According to DFT (r2SCAN), hexagonal Pd2S6Ta3 (space group P63/mmc) has an enthalpy of formation of -0.95 eV atom⁻¹. According to hybrid DFT (HSE06), brookite TiO2 (space group Pbca) has an enthalpy of formation of -3.19 eV atom⁻¹. When it is measured, the formation enthalpy is -941.8 kJ/mol (brookite, 298 K).